Calculated properties

[PBEsol + Boltzmann transport] B2 rhodium aluminide (Pm-3m) (remark: the same calculation in r2SCAN missed its lab check): electron mean free path at 295 K, ρλ/ρ_ph = 40.0 nm, current-weighted electron MFP at 295 K = 57.2 nm
[r2SCAN+rVV10] wurtzite Al0.67Sc0.33N with 16.7% Ga on the cation sublattice, (0001) film, -2% epitaxial strain, one Al24Sc16Ga8N48 SQS supercell, single-domain state: clamped-ion piezoelectric constant e33 = -0.74 C/m², internal-strain contribution to the piezoelectric constant e33 = 2.37 C/m², elastic stiffness coefficient C33, clamped-ion contribution = 393 GPa
[rev-vdW-DF2//r2SCAN+rVV10] Co(0001) + adatom, reaction Co* + HCOOH(g) → Co(HCOO)(g) + 0.5 H2(g) at the added Co atom (originally bonded to 3 Co), simulation cell with a 1.31 nm² cross-section parallel to the surface (remark: not checked against measurements): overall reaction energy per atom removed = 2.84 eV
[r²SCAN] amorphous indium gallium zinc oxide with an atomic ratio of In:Ga:Zn = 1:3:2, O atom (bonded to 1 In and 2 Ga; 3.41 Å from the defect) at an O vacancy (charge 0; the missing O was bonded to 2 In, 1 Ga and 1 Zn; nearest metals In at 1.4 Å, Ga at 1.6 Å, In at 2.5 Å, Zn at 2.6 Å and Ga at 3.7 Å) (remark: not checked against measurements; a learned potential made the glass; with the core hole its sign may differ): initial-state O 1s core-level binding energy shift relative to the O average in the defect-free film = -0.17 eV, initial-state O 1s core-level shift (CLS) from the same atom's binding energy in the pristine structure = 0.06 eV
[r2SCAN-D4//ωB97X-D3(BJ)] gas-phase dissociation AsH2(OEt) → AsH(OEt) + H (remark: not checked against measurements): bond dissociation energy at 0 K = 2.89 eV
[RPBE at r2SCAN's lattice] HfZrO4 (Pc), N on O's site, polar orthorhombic phase, Hf and Zr in alternate (001) planes, charge -1, at a 4-fold site of O, C1 symmetry, atom: the defect's N, with 2 Hf, 2 Zr and 3 O as neighbours: ω_E (stiffest axis, all other atoms clamped) = 675 cm⁻¹
[PBEsol (partly with r2SCAN force constants) + T-matrix] IGZO (R3m), point defect La_{In}, ordered cell, neutral defect (remark: not checked against measurements; the real, disordered material conducts heat much less well): resonance frequency for phonon scattering = 1.7 THz
[ωB97X-D3(BJ)] gaseous WCl5(NEtMe), name: pentachloro(ethylmethylamido)tungsten: Hirshfeld charge q(W) = 0.58 e, min. signed Hirshfeld charge on one Cl atom = -0.18 e, highest net charge on an individual chlorine atom from Hirshfeld population analysis = -0.13 e, NMeEt ligand charge (Hirshfeld) = 0.11 e
[r2SCAN-D4//ωB97X-D3(BJ)] splitting of a free SiClBrI2 molecule into neutral SiBrI2 and Cl fragments (remark: not checked against measurements): bond dissociation energy at 0 K = 4.21 eV
[r2SCAN ΔSCF on r2SCAN+rVV10 geometries] unpassivated germanium (100) in the p(2×2) tilted-dimer structure, surface Ge atom (bonded to 4 Ge, and to Mo of the adsorbate; 1.8 Å below the adsorbate-free surface's top heavy atom) beside the adsorbed product of the step MoO2Cl2 → MoO2Cl* + Cl*, coverage 0.78 × 10¹⁴ cm⁻² (remark: its lab check passed, but had no case like this; a 3p hole stands in for the 3d one; the product may have lower forms): binding energy E_b of the germanium 3d5/2 level with respect to the vacuum level of the surface without adsorbates (calibrated to one measured line) = 33.78 eV, binding energy offset of the germanium 3d5/2 photoemission peak from the substrate's own peak = -0.02 eV, Ge 3d5/2 CLS in the initial-state approximation, relative to the substrate peak = 0.02 eV, Ge 3d5/2 final-state shift vs. the substrate line = -0.04 eV
[r2SCAN+rVV10] a free-standing (100) film of 6 cation layers cut from monoclinic (P21/c) HfO2, with 1 HCl taken up on each face per 27 Å² cell (remark: not checked against measurements): surface energy σ (mean of both faces, relative to the crystal and free HCl at 0 K) = 0.90 J/m², relative energy ΔE taking the bulk m-phase (P21/c) and isolated HCl at 0 K as zero = 255.6 meV per cation, adsorption energy per HCl relative to the bare film (negative if favorable) = -2.205 eV
[TASK on r2SCAN geometries] F-43m InP containing 6.1×10²⁰ cm⁻³ of S_P defects (3.12% of P sites), periodically arranged neutral impurities, cell dimensions from r2SCAN+rVV10 for the undoped crystal, no spin-orbit interaction (remark: the same calculation in HSE06 missed its lab check): computed ΔE_g (undoped host, same electron density, jellium background) = -0.022 eV